DFT results

clean tungsten (110) surface, MoCl5 adsorbed on a full inhibitor layer of 1,2,4-triazole (bound by triazole → C2H3N3*; 2.7 per nm²), in-plane cell area 1.48 nm² / transition-state theory on rev-vdW-DF2//r²SCAN+rVV10 (remark: not checked against measurements; the inhibitors move aside, over an unknown barrier; with estimated vibrations) / activation energy for molecular desorption from the Arrhenius equation at 400 °C 2.17 eV / decadic logarithm of the molecular desorption rate constant in s⁻¹ at 250 °C -2.3 / decadic logarithm of the molecular desorption rate constant in s⁻¹ at 400 °C 2.4 / decadic logarithm of the molecular desorption rate constant in s⁻¹ at 550 °C 5.4
a-Si3N4 with 4.3 NH2/nm² and 4.3 NH/nm², tetrakis(dimethylamido)hafnium adsorbed on a full inhibitor layer of hexafluoroacetylacetone (enol) (bound by Hhfac + NH2* → C5HO2F6* + NH3; 1.7 per nm²), less one molecule per cell,, in-plane cell area 1.16 nm² / transition-state theory on r²SCAN+rVV10 (remark: not checked against measurements; one patch of a glass that a learned potential made; the slab has a lower form; with estimated vibrations) / activation energy for molecular desorption from the Arrhenius equation at 250 °C 0.93 eV / lg(A/s⁻¹) for desorption of the undissociated molecule, T = 250 °C 19.1 / decadic logarithm of the molecular desorption rate constant in s⁻¹ at 150 °C 8.0 / decadic logarithm of the molecular desorption rate constant in s⁻¹ at 250 °C 10.2 / decadic logarithm of the molecular desorption rate constant in s⁻¹ at 350 °C 11.6